According to HSE06, tetragonal NiCu2Ti5 in I4/mmm, tetragonal (remark: doubtful: the average over energy may be far from the value at the Fermi level itself, and can even change the other way) has a density of states within about 0.4 eV of the Fermi energy of 1.116 states/eV per atom.

According to MVS, Al replacing Ga (next to 1 Ga, 1 S and 2 Te) in a sheet of Ga3TeSeS (x_Al = 8.33%) has a calculated widest DOS gap near the Fermi level E_F of 2.461 eV and a calculated ε(lowest unoccupied) − ε(highest occupied) of 2.461 eV.

At the r²SCAN level, Sn replacing Cr (site 1 of 2) in rhombohedral HfCr2CaO6 in R3, rhombohedral (1 of 8 replaced) shows a cell parameter a of 5.323 Å, a cell length c of 13.91 Å, a doped-site bond distance d_avg, averaged over the 6 nearest neighbours of 2.065 Å and a relative change in mean atomic volume of 3.164 %.

According to PBEsol, tetragonal GaAlAg12In2 in I4/mmm, tetragonal has a density of states within about 0.4 eV of the Fermi energy of 0.295 states/eV per atom and an excess enthalpy over a mechanical mixture of P4/mmm InAg6Al and P4/mmm InAg6Ga of 0.849 meV/atom.

At the PBEsol level, vanadium replacing Ga in D03 GaFe3 (1 of 8 replaced) (remark: doubtful) shows a density of states within about 0.4 eV of the Fermi energy of 0.952 states/eV per atom, a spin polarisation of the electronic states near the Fermi level of -20.75 %, a total magnetic moment per cell of 45.22 Bohr magnetons and a largest local spin magnetic moment μ_spin of 2.515 Bohr magnetons.

At the HSE06 level, As replacing Ge in orthorhombic NbTaGe in Pnma, orthorhombic (1 of 8 replaced) (remark: doubtful: it includes the strain energy of another functional's geometry) shows a ΔE_sub of -0.2 eV.

According to LAK, the neutral Y vacancy in scheelite-type yttrium orthovanadate (24-atom supercell, referenced to the pure elements) (remark: doubtful: it includes the strain energy of another functional's geometry) has a formation enthalpy of 15.9 eV.

At the PBEsol level, the (11-20) surface of Mn2AuN in R-3m (7.2 Å film) shows a surface energy σ of 1.9 J m⁻².

At the HISS level, Au replacing Cd (site 2 of 3) in monoclinic HgCd5O6 in C2/m, monoclinic (1 of 15 replaced) shows a density of states within about 0.4 eV of the Fermi energy of 0.059 states/eV per atom.

At the r²SCAN+SOC level, In replacing Al in rhombohedral Al6ZnPdSr2 in R-3, rhombohedral (1 of 24 replaced) shows a density of states within about 0.4 eV of the Fermi energy of 0.260 states/eV per atom.

According to vdW-DF, a (110)-oriented cubic InMgSrBa surface in F-43m, cubic (d_slab = 8.8 Å) has a calculated energy gap of 0.0 eV.

According to r²SCAN+SOC, tetragonal AlScGe in P4/nmm, tetragonal has a formation energy of -0.6 eV atom⁻¹.

At the PBEsol level, Fe3Ni4 in Immm shows an atomic volume of 11 Å^3/atom.

At the HSE06+D3 level, a sheet of Sc2CF2 in P-3m1 (4 layers) shows a calculated energy gap of 1.9 eV.

According to PBEsol, Ca substituting for Y (17-fold site) in Y3Ag3Ga8 in C2/m (1 in 6) has a ΔE_sub of 0.3 eV.

According to WC, a (100)-oriented tetragonal Pt3Co surface in I4/mmm, tetragonal (d_slab = 5.7 Å) (remark: doubtful: it includes the strain energy of another functional's geometry) has a surface energy σ of 2.6 J m⁻².